Computed values

corundum (Al2O3), F–N defect pair (F(O)–N(O)), lowest-energy structure taken separately for each charge by DD-r²SCAN (remark: the pair may not be bound; not checked against measurements) -> min eig(Pij), elastic dipole tensor, q = +2, EF − E_VBM = 0 (positive for expansion) 3.0 eV, elastic dipole tensor, middle principal component, q = +2, EF at VBM, positive if the defect expands the lattice 5.4 eV, highest elastic dipole principal value for the defect with charge +2, Fermi level at the top of the valence band (expansion positive) 21.0 eV
m-HfO2, Au substitutional on Hf, lowest-energy structure taken separately for each charge by DFT (r2SCAN) (remark: not checked against measurements) -> min eig(Pij), elastic dipole tensor, q = +1, EF − E_VBM = 0 (positive for expansion) -8.2 eV, elastic dipole tensor, middle principal component, q = +1, EF at VBM, positive if the defect expands the lattice 1.3 eV, highest elastic dipole principal value for the defect with charge +1, Fermi level at the top of the valence band (expansion positive) 8.4 eV
c-Si, As–Si defect pair (As(Si)–Si(i)), lowest-energy structure taken separately for each charge by hybrid DFT (HSE06) -> min eig(Pij), elastic dipole tensor, q = +1, EF − E_VBM = 0 (positive for expansion) 5.7 eV, elastic dipole tensor, middle principal component, q = +1, EF at VBM, positive if the defect expands the lattice 7.8 eV, highest elastic dipole principal value for the defect with charge +1, Fermi level at the top of the valence band (expansion positive) 17.7 eV
wurtzite GaN [P63mc], Ni on Ga's site, in its lowest form at each charge by DD-r²SCAN (remark: not checked against measurements) -> P_min (q = 0), lowest principal value of the elastic dipole tensor Pij (P > 0 for expansion) -0.9 eV, intermediate eigenvalue of the elastic dipole tensor in charge state 0 (positive for lattice expansion) -0.9 eV, elastic dipole tensor, max. principal value (q = 0, > 0 for expansion) -0.7 eV
diamond (C), As substitutional, lowest-energy structure taken separately for each charge by DFT (r2SCAN) -> P_min (q = 0), lowest principal value of the elastic dipole tensor Pij (P > 0 for expansion) 26.3 eV, intermediate eigenvalue of the elastic dipole tensor in charge state 0 (positive for lattice expansion) 37.1 eV, elastic dipole tensor, max. principal value (q = 0, > 0 for expansion) 37.1 eV
Ga1 In1 O4 Zn1 [P2/m], zinc divacancy (Vac(Zn)–Vac(Zn)), ordered cation arrangement, most stable geometry at each charge q by hybrid DFT (HSE06) (remark: the supercell may bias an open shell's anisotropy; not checked against measurements) -> min eig(Pij), elastic dipole tensor, q = -1, EF − E_VBM = 0 (positive for expansion) -5.8 eV, elastic dipole tensor, middle principal component, q = -1, EF at VBM, positive if the defect expands the lattice 6.6 eV, highest elastic dipole principal value for the defect with charge -1, Fermi level at the top of the valence band (expansion positive) 6.8 eV
β-Ga2O3 [C2/m], Se on O's site, in its lowest form at each charge by DFT (r2SCAN) (remark: not checked against measurements) -> min eig(Pij), elastic dipole tensor, q = +2, EF − E_VBM = 0 (positive for expansion) 6.0 eV, elastic dipole tensor, middle principal component, q = +2, EF at VBM, positive if the defect expands the lattice 18.4 eV, highest elastic dipole principal value for the defect with charge +2, Fermi level at the top of the valence band (expansion positive) 24.4 eV
4H-SiC, C vacancy defect, lowest-energy structure taken separately for each charge by DD-r²SCAN (remark: not checked against measurements) -> min eig(Pij), elastic dipole tensor, q = +1, EF − E_VBM = 0 (positive for expansion) -5.5 eV, elastic dipole tensor, middle principal component, q = +1, EF at VBM, positive if the defect expands the lattice -5.3 eV, highest elastic dipole principal value for the defect with charge +1, Fermi level at the top of the valence band (expansion positive) 6.2 eV